Simulation summary

cyclo[C(CHCH3)CHCHCHCHCH]* → cyclo[C(CHCH2)CHCHCHCHCH]* + H* on Mo(111) by harmonic transition-state theory on RPBE//rev-vdW-DF2 => log10 k_f(200 °C) in s⁻¹ 10.3, log10 k_f(300 °C) in s⁻¹ 10.8, log10 k_f(400 °C) in s⁻¹ 11.2, log₁₀(k_−1/s⁻¹), reverse step, per site with θ = 1 for each reacting adsorbate, T = 300 °C 7.4
cyclo[CCCHCHCHCH](ads) → CCHCHCHCHC(ads) on Ru(10-15) by harmonic transition-state theory on rev-vdW-DF2 (remark: this method missed its lab check on barriers) => log10 k_f(200 °C) in s⁻¹ 7.7, log10 k_f(300 °C) in s⁻¹ 8.7, log10 k_f(400 °C) in s⁻¹ 9.5, 300 °C reverse rate constant, log10(k/s⁻¹) 2.1